With r2SCAN, we obtain for V_Si-As_Si in 4H-carborundum (space group P63mc, no. 186) (kk configuration on Si sites, total magnetic moment 2 μ_B for q = -1 and 1 μ_B for q = -2) (remark: the spin is unsure; from an extrapolated curve; such barriers missed their lab check, and real ones can be far lower) a classical capture barrier from the configuration-coordinate curves (electron capture at charge -1) of 0.16 eV.
Calculations on Be on Ga's site next to a vacancy of Ga in wurtzite GaN (space group P63mc) (net spin 2 μB at charge -2 and 1 μB at charge -3) with r2SCAN (remark: the pair isn't bound at some charges; from an extrapolated curve; such barriers missed their lab check, and real ones can be far lower) yield a classical capture barrier from the configuration-coordinate curves (electron capture at charge -2) of 0.03 eV.
With HSE06, we obtain for V_O-S_O in monoclinic gallium sesquioxide (on O bonded to 3 Ga at 1.91 Å on average and O bonded to 4 Ga at 2.01 Å on average, magnetization 0 μB per cell at charge +2 and 1 μB per cell at charge +1, not the lowest-energy form at charge +1) (remark: one charge is never the lowest (negative U); the host also self-traps holes; such barriers missed their lab check, and real ones can be far lower) a classical capture barrier from the configuration-coordinate curves (hole capture at charge +1) of 1.71 eV.
With r2SCAN, we obtain for the Os_Ti defect in rutile titanium(IV) oxide (net magnetization 3 μB (q = +1), 2 μB (q = 0)) (remark: depends on the cell's size; the host also self-traps holes; such barriers missed their lab check, and real ones can be far lower) a classical capture barrier from the configuration-coordinate curves (hole capture at charge 0) of 0.21 eV.